Relaxed structures from a DFT study of P on Si's site at the Si core of the Frank partial of vacancy type in SiC (P63mc)

They can include metastable forms and reference structures, such as a clean host or a free molecule. Learned potentials proposed many of the starting structures, and made any amorphous part.

The defect in the perfect supercell (C384PSi383, charge +1), relaxed in r2SCAN:
768
Lattice="15.992 -20.1532 0 15.992 20.1532 0 0 0 12.3107" pbc="T T T"
C 15.996 -18.279 0.007
C 17.769 -15.744 0.001
Si 15.992 -15.116 0.001
C 10.661 -13.227 0
C 15.992 -13.229 0
C 21.323 -13.229 0.001
Si 14.215 -12.596 0
Si 19.546 -12.596 0
C 8.884 -10.701 0
C 14.215 -10.703 0
C 19.546 -10.703 0
Si 10.662 -10.078 0
Si 15.992 -10.078 0
Si 21.323 -10.078 0
C 10.661 -8.189 0
C 15.992 -8.19 0
C 21.323 -8.19 0
Si 7.108 -7.559 0
Si 12.439 -7.559 0
Si 17.769 -7.559 0
Si 23.099 -7.559 0
C 7.104 -5.662 0.001
C 12.437 -5.664 0
C 17.769 -5.664 0
C 23.1 -5.664 0
Si 10.662 -5.04 0
Si 15.992 -5.04 0
Si 21.322 -5.04 0
Si 26.651 -5.041 0
C 5.317 -3.151 0.007
C 10.659 -3.151 0
C 15.992 -3.152 0
C 21.323 -3.151 0
C 26.655 -3.151 0
Si 8.885 -2.519 0.001
Si 14.215 -2.52 0
Si 19.545 -2.521 0
Si 24.874 -2.52 0
C 8.884 -0.625 0
C 14.215 -0.626 0
C 19.546 -0.626 0
C 24.877 -0.625 0
C 30.205 -0.624 0.002
Si 5.338 0.002 -0.001
Si 10.663 -0.001 0
Si 15.992 -0.002 0
Si 21.322 -0.002 0
Si 26.65 0.001 0
C 5.33 1.887 0
C 10.661 1.887 0
C 15.992 1.887 0
C 21.323 1.887 0
C 26.653 1.888 0
Si 7.11 2.52 0
Si 12.439 2.518 0
Si 17.769 2.517 0
Si 23.098 2.519 0
Si 28.427 2.521 -0.001
C 7.107 4.413 0
C 12.438 4.413 0
C 17.769 4.413 0
C 23.099 4.413 0
C 28.43 4.413 0
Si 5.331 5.037 0
Si 10.662 5.037 0
Si 15.992 5.036 0
Si 21.322 5.036 0
Si 26.652 5.038 0
C 10.662 6.926 0
C 15.992 6.926 0
C 21.323 6.926 0
Si 8.885 7.557 0
Si 14.215 7.555 0
Si 19.546 7.555 0
Si 24.876 7.557 0
C 8.885 9.452 0
C 14.215 9.452 0
C 19.546 9.452 0
Si 10.661 10.074 0
Si 15.992 10.071 0
Si 21.323 10.074 0.001
C 10.662 11.964 0
C 15.992 11.964 0
C 21.321 11.966 0.001
Si 12.436 12.593 0
C 12.439 14.49 0
C 17.77 14.488 -0.001
Si 15.998 15.095 0.009
Si 14.202 17.644 0.011
C 16.022 17.021 0.052
Si 15.101 -17.636 1.539
C 15.104 -15.744 1.539
Si 13.326 -15.115 1.539
Si 18.657 -15.116 1.539
C 13.327 -13.229 1.539
C 18.657 -13.229 1.539
Si 11.55 -12.596 1.539
Si 16.881 -12.596 1.539
C 11.55 -10.702 1.539
C 16.881 -10.703 1.539
C 22.211 -10.702 1.539
Si 7.997 -10.078 1.539
Si 13.327 -10.078 1.539
Si 18.657 -10.078 1.539
C 7.995 -8.188 1.539
C 13.327 -8.19 1.539
C 18.657 -8.19 1.539
C 23.988 -8.189 1.539
Si 9.774 -7.559 1.539
Si 15.104 -7.559 1.539
Si 20.434 -7.559 1.539
Si 25.764 -7.559 1.539
C 9.771 -5.663 1.539
C 15.103 -5.664 1.539
C 20.434 -5.664 1.539
C 25.765 -5.663 1.539
Si 7.996 -5.04 1.539
Si 13.327 -5.04 1.539
Si 18.657 -5.04 1.539
Si 23.986 -5.04 1.539
C 7.991 -3.15 1.539
C 13.326 -3.151 1.539
C 18.658 -3.152 1.539
C 23.989 -3.151 1.539
C 29.318 -3.152 1.539
C 2.605 -3.133 1.539
Si 6.219 -2.517 1.539
Si 11.55 -2.52 1.539
Si 16.88 -2.521 1.539
Si 22.21 -2.52 1.539
Si 27.533 -2.518 1.539
C 0.888 -0.69 1.539
C 6.218 -0.624 1.539
C 11.55 -0.625 1.539
C 16.881 -0.626 1.539
C 22.211 -0.626 1.539
C 27.542 -0.625 1.539
Si 2.683 -0.007 1.539
Si 8 0 1.539
Si 13.328 -0.002 1.539
Si 18.657 -0.002 1.539
Si 23.986 -0.001 1.539
Si 29.311 0.006 1.539
C 2.658 1.874 1.539
C 7.996 1.887 1.539
C 13.327 1.887 1.539
C 18.657 1.887 1.539
C 23.988 1.887 1.539
C 29.318 1.888 1.539
Si 4.444 2.516 1.539
Si 9.775 2.519 1.539
Si 15.104 2.518 1.539
Si 20.434 2.518 1.539
Si 25.762 2.52 1.539
C 4.44 4.409 1.539
C 9.773 4.413 1.539
C 15.104 4.413 1.539
C 20.434 4.413 1.539
C 25.765 4.413 1.539
Si 7.997 5.038 1.539
Si 13.327 5.036 1.539
Si 18.657 5.036 1.539
Si 23.987 5.037 1.539
C 7.996 6.926 1.539
C 13.327 6.926 1.539
C 18.657 6.926 1.539
C 23.988 6.926 1.539
Si 6.22 7.557 1.539
Si 11.55 7.556 1.539
Si 16.881 7.554 1.539
Si 22.211 7.556 1.539
C 11.55 9.452 1.539
C 16.881 9.451 1.539
C 22.211 9.452 1.539
Si 7.996 10.075 1.539
Si 13.326 10.072 1.539
Si 18.658 10.071 1.539
C 13.326 11.964 1.539
C 18.657 11.964 1.539
Si 15.102 12.586 1.539
Si 20.433 12.594 1.539
C 15.102 14.488 1.539
C 20.426 14.5 1.539
Si 13.321 15.108 1.539
Si 18.647 15.095 1.539
P 16.881 17.629 1.539
C 16.022 17.02 3.026
C 15.996 -18.279 3.071
Si 17.77 -17.636 3.079
C 17.769 -15.744 3.077
Si 15.993 -15.116 3.077
C 10.661 -13.227 3.078
C 15.992 -13.229 3.078
C 21.323 -13.229 3.077
Si 14.215 -12.596 3.078
Si 19.546 -12.596 3.078
C 8.884 -10.701 3.078
C 14.215 -10.703 3.078
C 19.546 -10.703 3.078
Si 10.662 -10.078 3.078
Si 15.992 -10.078 3.078
Si 21.323 -10.078 3.078
C 10.661 -8.189 3.078
C 15.992 -8.19 3.078
C 21.323 -8.19 3.078
Si 7.108 -7.559 3.078
Si 12.439 -7.559 3.078
Si 17.769 -7.559 3.078
Si 23.099 -7.559 3.078
C 7.104 -5.662 3.077
C 12.437 -5.664 3.078
C 17.769 -5.664 3.078
C 23.1 -5.664 3.078
Si 5.33 -5.041 3.079
Si 10.662 -5.04 3.078
Si 15.992 -5.04 3.078
Si 21.322 -5.04 3.078
Si 26.651 -5.041 3.078
C 5.317 -3.151 3.071
C 10.659 -3.151 3.078
C 15.992 -3.152 3.078
C 21.323 -3.152 3.078
C 26.655 -3.151 3.078
Si 3.551 -2.51 3.094
Si 8.885 -2.519 3.077
Si 14.215 -2.52 3.078
Si 19.545 -2.521 3.078
Si 24.874 -2.52 3.078
C 3.553 -0.625 3.08
C 8.884 -0.625 3.078
C 14.215 -0.626 3.078
C 19.546 -0.626 3.078
C 24.877 -0.625 3.078
C 30.205 -0.625 3.076
Si 5.338 0.002 3.079
Si 10.663 -0.001 3.078
Si 15.992 -0.002 3.078
Si 21.322 -0.002 3.078
Si 26.65 0.001 3.078
Si 31.975 -0.007 3.093
C 5.33 1.887 3.078
C 10.661 1.887 3.078
C 15.992 1.887 3.078
C 21.323 1.887 3.078
C 26.653 1.888 3.078
Si 7.11 2.52 3.078
Si 12.439 2.518 3.078
Si 17.769 2.517 3.078
Si 23.098 2.519 3.078
Si 28.427 2.521 3.078
C 7.107 4.413 3.078
C 12.438 4.413 3.078
C 17.769 4.413 3.078
C 23.099 4.413 3.078
C 28.43 4.413 3.078
Si 5.331 5.037 3.078
Si 10.662 5.037 3.078
Si 15.992 5.036 3.078
Si 21.322 5.036 3.078
Si 26.652 5.038 3.078
C 10.662 6.926 3.078
C 15.992 6.926 3.078
C 21.323 6.926 3.078
Si 8.885 7.557 3.078
Si 14.215 7.555 3.078
Si 19.546 7.555 3.078
Si 24.876 7.557 3.078
C 8.885 9.452 3.078
C 14.215 9.452 3.078
C 19.546 9.452 3.078
Si 10.661 10.074 3.078
Si 15.992 10.071 3.078
Si 21.323 10.074 3.077
C 10.662 11.964 3.078
C 15.992 11.964 3.077
C 21.321 11.966 3.077
Si 12.436 12.593 3.078
Si 17.77 12.586 3.079
C 12.439 14.49 3.078
C 17.77 14.488 3.079
Si 15.998 15.094 3.069
Si 14.202 17.644 3.067
Si 15.103 -17.637 4.617
C 15.105 -15.745 4.614
Si 13.326 -15.116 4.616
Si 18.658 -15.115 4.617
C 13.327 -13.229 4.617
C 18.657 -13.229 4.616
Si 11.55 -12.596 4.617
Si 16.881 -12.596 4.617
C 11.55 -10.702 4.617
C 16.881 -10.703 4.617
C 22.211 -10.702 4.616
Si 7.997 -10.078 4.616
Si 13.327 -10.078 4.617
Si 18.657 -10.078 4.617
C 7.995 -8.189 4.616
C 13.326 -8.19 4.617
C 18.657 -8.19 4.617
C 23.988 -8.189 4.617
Si 9.774 -7.559 4.616
Si 15.104 -7.559 4.617
Si 20.434 -7.558 4.617
Si 25.764 -7.559 4.617
C 9.771 -5.663 4.616
C 15.103 -5.664 4.617
C 20.435 -5.664 4.617
C 25.766 -5.663 4.617
Si 7.996 -5.041 4.616
Si 13.327 -5.04 4.617
Si 18.657 -5.04 4.617
Si 23.987 -5.04 4.617
C 2.666 -3.152 4.618
C 7.991 -3.151 4.614
C 13.326 -3.152 4.617
C 18.658 -3.152 4.617
C 23.99 -3.151 4.617
C 29.333 -3.15 4.61
Si 6.217 -2.518 4.617
Si 11.55 -2.52 4.616
Si 16.88 -2.521 4.617
Si 22.21 -2.52 4.617
Si 27.543 -2.518 4.614
C 0.891 -0.625 4.618
C 6.218 -0.625 4.617
C 11.55 -0.625 4.617
C 16.881 -0.626 4.617
C 22.212 -0.626 4.617
C 27.543 -0.625 4.616
Si 2.669 0.007 4.622
Si 7.999 0 4.617
Si 13.328 -0.002 4.617
Si 18.657 -0.002 4.617
Si 23.986 -0.001 4.617
Si 29.313 0.002 4.621
C 2.666 1.888 4.617
C 7.996 1.887 4.617
C 13.327 1.887 4.617
C 18.657 1.887 4.617
C 23.988 1.887 4.617
C 29.319 1.887 4.616
Si 4.445 2.521 4.618
Si 9.775 2.519 4.617
Si 15.104 2.518 4.617
Si 20.434 2.518 4.617
Si 25.763 2.52 4.617
C 4.442 4.413 4.617
C 9.773 4.413 4.617
C 15.104 4.413 4.617
C 20.434 4.413 4.617
C 25.765 4.413 4.617
Si 7.997 5.038 4.617
Si 13.327 5.036 4.617
Si 18.657 5.036 4.617
Si 23.987 5.037 4.617
C 7.996 6.926 4.617
C 13.327 6.926 4.617
C 18.657 6.926 4.617
C 23.988 6.926 4.617
Si 6.22 7.557 4.616
Si 11.55 7.557 4.617
Si 16.881 7.555 4.617
Si 22.211 7.556 4.616
C 11.551 9.453 4.617
C 16.881 9.452 4.617
C 22.211 9.452 4.616
Si 7.996 10.075 4.617
Si 13.327 10.074 4.617
Si 18.658 10.072 4.617
C 13.329 11.967 4.616
C 18.658 11.964 4.617
Si 15.104 12.594 4.615
Si 20.436 12.592 4.618
C 15.109 14.501 4.611
C 20.434 14.49 4.617
Si 13.326 15.112 4.614
Si 18.661 15.108 4.621
Si 16.897 17.644 4.623
C 15.994 17.003 6.145
Si 15.99 -20.15 6.16
C 15.993 -18.266 6.155
Si 17.77 -17.631 6.157
C 17.769 -15.74 6.156
Si 15.992 -15.116 6.155
C 10.661 -13.227 6.155
C 15.992 -13.229 6.155
C 21.323 -13.227 6.155
Si 14.215 -12.596 6.155
Si 19.546 -12.596 6.155
C 8.884 -10.702 6.155
C 14.215 -10.702 6.155
C 19.546 -10.702 6.155
Si 10.662 -10.078 6.155
Si 15.992 -10.078 6.155
Si 21.323 -10.078 6.155
C 10.661 -8.189 6.155
C 15.992 -8.19 6.155
C 21.323 -8.189 6.155
Si 7.109 -7.56 6.156
Si 12.439 -7.559 6.155
Si 17.769 -7.559 6.155
Si 23.099 -7.559 6.156
C 7.107 -5.664 6.155
C 12.437 -5.664 6.155
C 17.769 -5.664 6.155
C 23.101 -5.664 6.156
Si 5.333 -5.041 6.157
Si 10.661 -5.04 6.155
Si 15.992 -5.04 6.155
Si 21.322 -5.04 6.156
Si 26.654 -5.04 6.155
C 5.33 -3.151 6.155
C 10.659 -3.151 6.155
C 15.992 -3.152 6.155
C 21.324 -3.152 6.156
C 26.66 -3.151 6.154
Si 3.559 -2.518 6.16
Si 8.884 -2.52 6.155
Si 14.215 -2.521 6.155
Si 19.546 -2.521 6.156
Si 24.878 -2.52 6.155
C 3.554 -0.625 6.156
C 8.884 -0.625 6.155
C 14.215 -0.626 6.155
C 19.546 -0.626 6.155
C 24.878 -0.625 6.155
C 30.208 -0.624 6.155
Si 5.334 0.001 6.156
Si 10.663 -0.001 6.155
Si 15.992 -0.002 6.155
Si 21.322 -0.002 6.155
Si 26.651 0 6.156
C 5.331 1.888 6.156
C 10.661 1.887 6.155
C 15.992 1.887 6.155
C 21.323 1.887 6.155
C 26.654 1.887 6.155
Si 7.11 2.52 6.156
Si 12.439 2.518 6.155
Si 17.769 2.518 6.155
Si 23.098 2.519 6.156
Si 28.428 2.521 6.156
C 7.108 4.413 6.155
C 12.438 4.413 6.155
C 17.769 4.413 6.155
C 23.1 4.413 6.155
C 28.431 4.413 6.155
Si 5.332 5.039 6.156
Si 10.662 5.037 6.155
Si 15.992 5.036 6.155
Si 21.322 5.037 6.155
Si 26.652 5.038 6.155
C 10.662 6.926 6.155
C 15.992 6.926 6.155
C 21.323 6.926 6.155
Si 8.885 7.557 6.155
Si 14.215 7.556 6.155
Si 19.546 7.555 6.155
Si 24.876 7.557 6.155
C 8.885 9.452 6.155
C 14.215 9.453 6.155
C 19.546 9.452 6.156
Si 10.661 10.075 6.155
Si 15.991 10.074 6.155
Si 21.323 10.073 6.155
C 10.663 11.965 6.155
C 15.992 11.968 6.155
C 21.323 11.964 6.155
Si 12.438 12.595 6.155
Si 17.77 12.592 6.156
C 12.442 14.492 6.154
C 17.77 14.49 6.156
Si 15.995 15.112 6.156
Si 14.216 17.637 6.155
Si 15.102 -17.632 7.694
C 15.104 -15.74 7.694
Si 13.326 -15.115 7.694
Si 18.659 -15.114 7.694
C 13.327 -13.228 7.694
C 18.657 -13.228 7.694
Si 11.549 -12.596 7.694
Si 16.88 -12.596 7.694
C 11.55 -10.702 7.694
C 16.88 -10.703 7.694
C 22.212 -10.702 7.694
Si 7.997 -10.079 7.694
Si 13.327 -10.078 7.694
Si 18.657 -10.078 7.694
C 7.996 -8.189 7.694
C 13.326 -8.19 7.694
C 18.657 -8.19 7.694
C 23.989 -8.189 7.694
Si 9.774 -7.559 7.694
Si 15.104 -7.559 7.694
Si 20.434 -7.558 7.694
Si 25.765 -7.558 7.694
C 9.772 -5.664 7.694
C 15.103 -5.664 7.694
C 20.435 -5.664 7.694
C 25.768 -5.663 7.694
Si 7.998 -5.041 7.694
Si 13.326 -5.04 7.694
Si 18.657 -5.04 7.694
Si 23.988 -5.04 7.694
C 2.665 -3.152 7.694
C 7.995 -3.151 7.694
C 13.325 -3.152 7.694
C 18.658 -3.152 7.694
C 23.992 -3.151 7.694
C 29.324 -3.149 7.694
Si 6.222 -2.519 7.694
Si 11.549 -2.52 7.694
Si 16.88 -2.521 7.694
Si 22.212 -2.52 7.694
Si 27.543 -2.518 7.694
C 0.89 -0.625 7.694
C 6.219 -0.625 7.694
C 11.549 -0.625 7.694
C 16.881 -0.626 7.694
C 22.212 -0.626 7.694
C 27.543 -0.625 7.694
Si 2.667 0.003 7.694
Si 7.999 0 7.694
Si 13.327 -0.002 7.694
Si 18.657 -0.002 7.694
Si 23.987 -0.001 7.694
Si 29.316 0.002 7.694
C 2.666 1.888 7.694
C 7.996 1.887 7.694
C 13.326 1.887 7.694
C 18.657 1.887 7.694
C 23.988 1.887 7.694
C 29.319 1.888 7.694
Si 4.444 2.521 7.694
Si 9.775 2.519 7.694
Si 15.104 2.518 7.694
Si 20.434 2.518 7.694
Si 25.764 2.519 7.694
C 4.443 4.413 7.694
C 9.773 4.413 7.694
C 15.103 4.413 7.694
C 20.434 4.413 7.694
C 25.765 4.413 7.694
Si 7.997 5.038 7.694
Si 13.327 5.037 7.694
Si 18.657 5.036 7.694
Si 23.987 5.037 7.694
C 7.996 6.926 7.694
C 13.327 6.926 7.694
C 18.657 6.926 7.694
C 23.988 6.926 7.694
Si 6.22 7.558 7.694
Si 11.55 7.557 7.694
Si 16.88 7.556 7.694
Si 22.211 7.556 7.694
C 11.55 9.452 7.694
C 16.88 9.454 7.694
C 22.211 9.452 7.694
Si 7.996 10.075 7.694
Si 13.326 10.075 7.694
Si 18.658 10.073 7.694
C 13.328 11.966 7.694
C 18.658 11.964 7.694
Si 15.103 12.595 7.694
Si 20.436 12.593 7.694
C 15.106 14.493 7.694
C 20.434 14.49 7.694
Si 13.328 15.114 7.694
Si 18.661 15.111 7.694
Si 16.885 17.636 7.694
Si 15.99 -20.15 9.229
C 15.993 -18.266 9.233
Si 17.77 -17.631 9.232
C 17.769 -15.74 9.233
Si 15.993 -15.116 9.233
C 10.661 -13.227 9.233
C 15.992 -13.229 9.234
C 21.323 -13.227 9.233
Si 14.215 -12.596 9.233
Si 19.546 -12.596 9.233
C 8.884 -10.702 9.233
C 14.215 -10.702 9.233
C 19.546 -10.702 9.233
Si 10.662 -10.078 9.233
Si 15.992 -10.078 9.233
Si 21.323 -10.078 9.233
C 10.661 -8.189 9.233
C 15.992 -8.19 9.233
C 21.323 -8.189 9.233
Si 7.109 -7.56 9.233
Si 12.439 -7.559 9.233
Si 17.769 -7.559 9.233
Si 23.099 -7.558 9.233
C 7.107 -5.664 9.233
C 12.437 -5.664 9.233
C 17.769 -5.664 9.233
C 23.101 -5.664 9.233
Si 5.333 -5.041 9.232
Si 10.661 -5.04 9.233
Si 15.992 -5.04 9.233
Si 21.322 -5.04 9.233
Si 26.654 -5.04 9.234
C 5.33 -3.151 9.233
C 10.659 -3.151 9.234
C 15.992 -3.152 9.233
C 21.324 -3.152 9.233
C 26.66 -3.151 9.235
Si 3.559 -2.518 9.228
Si 8.884 -2.52 9.234
Si 14.215 -2.52 9.233
Si 19.546 -2.521 9.233
Si 24.878 -2.52 9.234
C 3.554 -0.625 9.233
C 8.884 -0.625 9.233
C 14.215 -0.626 9.233
C 19.546 -0.626 9.233
C 24.878 -0.625 9.233
C 30.208 -0.624 9.233
Si 5.334 0.002 9.232
Si 10.663 -0.001 9.233
Si 15.992 -0.002 9.233
Si 21.322 -0.002 9.233
Si 26.651 0 9.232
C 5.331 1.888 9.233
C 10.661 1.887 9.233
C 15.992 1.887 9.233
C 21.323 1.887 9.233
C 26.654 1.887 9.233
Si 7.11 2.52 9.233
Si 12.439 2.518 9.233
Si 17.769 2.518 9.233
Si 23.098 2.519 9.233
Si 28.428 2.521 9.233
C 7.108 4.413 9.233
C 12.438 4.413 9.233
C 17.769 4.413 9.233
C 23.1 4.413 9.233
C 28.431 4.413 9.233
Si 5.332 5.039 9.233
Si 10.662 5.037 9.233
Si 15.992 5.036 9.233
Si 21.322 5.037 9.233
Si 26.652 5.038 9.233
C 10.662 6.926 9.233
C 15.992 6.926 9.233
C 21.323 6.926 9.233
Si 8.885 7.557 9.233
Si 14.215 7.556 9.233
Si 19.546 7.555 9.233
Si 24.876 7.557 9.233
C 8.885 9.452 9.233
C 14.215 9.453 9.233
C 19.546 9.452 9.233
Si 10.661 10.075 9.233
Si 15.991 10.074 9.233
Si 21.323 10.073 9.233
C 10.663 11.965 9.233
C 15.992 11.968 9.234
C 21.323 11.964 9.233
Si 12.438 12.595 9.233
Si 17.77 12.592 9.232
C 12.442 14.492 9.234
C 17.77 14.49 9.233
Si 15.995 15.112 9.233
C 15.993 17.003 9.243
Si 14.216 17.637 9.233
Si 15.103 -17.637 10.772
C 15.105 -15.745 10.774
Si 13.326 -15.116 10.772
Si 18.658 -15.115 10.772
C 13.327 -13.229 10.772
C 18.657 -13.229 10.772
Si 11.55 -12.596 10.772
Si 16.881 -12.596 10.772
C 11.55 -10.702 10.772
C 16.881 -10.703 10.772
C 22.211 -10.702 10.772
Si 7.997 -10.078 10.772
Si 13.327 -10.078 10.772
Si 18.657 -10.078 10.772
C 7.995 -8.189 10.772
C 13.326 -8.19 10.772
C 18.657 -8.19 10.772
C 23.988 -8.189 10.772
Si 9.774 -7.559 10.772
Si 15.104 -7.559 10.772
Si 20.434 -7.558 10.772
Si 25.764 -7.559 10.772
C 9.771 -5.663 10.773
C 15.103 -5.664 10.772
C 20.435 -5.664 10.772
C 25.766 -5.663 10.772
Si 7.996 -5.041 10.772
Si 13.327 -5.04 10.772
Si 18.657 -5.04 10.772
Si 23.987 -5.04 10.772
C 2.666 -3.152 10.771
C 7.991 -3.151 10.774
C 13.326 -3.152 10.772
C 18.658 -3.152 10.772
C 23.99 -3.151 10.771
C 29.333 -3.15 10.779
Si 6.217 -2.518 10.772
Si 11.55 -2.52 10.772
Si 16.88 -2.521 10.772
Si 22.21 -2.52 10.772
Si 27.543 -2.518 10.775
C 0.891 -0.625 10.771
C 6.218 -0.625 10.772
C 11.55 -0.625 10.772
C 16.881 -0.626 10.772
C 22.212 -0.626 10.772
C 27.543 -0.625 10.773
Si 2.669 0.007 10.767
Si 7.999 0 10.772
Si 13.328 -0.002 10.772
Si 18.657 -0.002 10.772
Si 23.986 -0.001 10.772
Si 29.313 0.002 10.768
C 2.666 1.888 10.771
C 7.996 1.887 10.772
C 13.327 1.887 10.772
C 18.657 1.887 10.772
C 23.988 1.887 10.772
C 29.319 1.887 10.773
Si 4.445 2.521 10.771
Si 9.774 2.519 10.772
Si 15.104 2.518 10.772
Si 20.434 2.518 10.772
Si 25.763 2.52 10.772
C 4.442 4.413 10.772
C 9.773 4.413 10.772
C 15.104 4.413 10.772
C 20.434 4.413 10.772
C 25.765 4.413 10.772
Si 7.997 5.038 10.772
Si 13.327 5.036 10.772
Si 18.657 5.036 10.772
Si 23.987 5.037 10.772
C 7.996 6.926 10.772
C 13.327 6.926 10.772
C 18.657 6.926 10.772
C 23.988 6.926 10.772
Si 6.22 7.557 10.772
Si 11.55 7.557 10.772
Si 16.881 7.555 10.772
Si 22.211 7.556 10.772
C 11.551 9.453 10.772
C 16.881 9.452 10.772
C 22.211 9.452 10.772
Si 7.996 10.075 10.772
Si 13.327 10.075 10.772
Si 18.658 10.072 10.771
C 13.329 11.967 10.772
C 18.658 11.964 10.771
Si 15.104 12.594 10.774
Si 20.436 12.592 10.771
C 15.109 14.501 10.778
C 20.434 14.49 10.771
Si 13.326 15.113 10.774
Si 18.661 15.108 10.768
Si 16.897 17.644 10.765
Si 17.77 -17.636 12.309
Si 5.33 -5.041 12.309
Si 3.551 -2.51 12.295
C 3.553 -0.625 12.309
Si 31.975 -0.007 12.296
Si 17.77 12.586 12.309
